First-principles data

SiO₂/4H-SiC (polar faces, model 4), Si atom (bonded to 4 C at 1.78 to 1.92 Å; 1.8 Å from the defect's centre; 1.4 Å into the 4H-SiC from the interface at the C face (000-1) of 4H-SiC) at a C dangling bond (backed by three Si) (charge -1; 0.9 Å into the 4H-SiC from the interface at the C face (000-1) of 4H-SiC) in a stack; HSE06 ΔSCF (remark: atoms' shifts narrowly missed their lab check; one small model of the interface; the frozen core made Si's shifts 12% too large in test molecules); ΔEB(Si 2p) relative to the mean EB inside the 4H-SiC without the defect: -1.12 eV
elemental silicon, (Te_Si–Fᵢ) defect complex, charge +1, atom: Si with 3 Si at 2.34 to 2.35 Å and 1 Te at 2.60 Å, 2.6 Å from the defect; HSE06 ΔSCF on r²SCAN geometries (remark: such values missed their lab check; one k-point can split like atoms by about 0.3 eV; the frozen core may make Si's shifts 10 to 20% too large); Si 2p binding energy shift with respect to the pristine bulk: 1.01 eV
SiO2 on Si(110), Si atom (bonded to 4 Si at 2.35 to 2.42 Å; 1.3 Å from the defect's centre; 0.5 Å into the Si from the interface) at an O vacancy (charge 0; 0.6 Å into the amorphous SiO2 from the interface) in a stack; HSE06 ΔSCF (remark: atoms' shifts narrowly missed their lab check; one small model of the interface; the frozen core made Si's shifts 12% too large in test molecules); Si 2p core-level shift relative to the same atom in the defect-free structure: -0.66 eV
beta-trisilicon tetranitride, Siᵢ defect, charge -2, atom: Si with 2 N at 2.21 to 2.54 Å and 4 Si at 2.37 to 2.61 Å, part of the defect; PBEsol ΔSCF on r²SCAN geometries (remark: such values missed their lab check; the frozen core may make Si's shifts 10 to 20% too large); Si 2p binding energy shift with respect to the pristine bulk: -4.93 eV